PbAg (No. 221), Va_Pb^{0}, 32-atom cell, Ag-rich; PBE; ΔEf 0.61 eV
GaInSe2 (No. 164), sheet, 4 layers; PBE0@PBE; IP 6.09 eV
Pt2GeSi (No. 4); PET-MAD-S 1.6 (machine-learned potential) (remark: doubtful); modulus of rigidity (Hill average) 48.23 GPa; E_VRH 132.5 GPa; Poisson's ratio (Hill) 0.374; aggregate compressional wave velocity VP 4.293 km/s; transverse sound velocity vt of the polycrystalline aggregate 1.927 km/s; θD^el 258.5 K
InScN2 (No. 2), Va_Sc^{0} (site 1 of 2), 24-atom cell, from the pure elements; LDA (remark: doubtful: it includes the strain energy of another functional's geometry); ΔEf 9.52 eV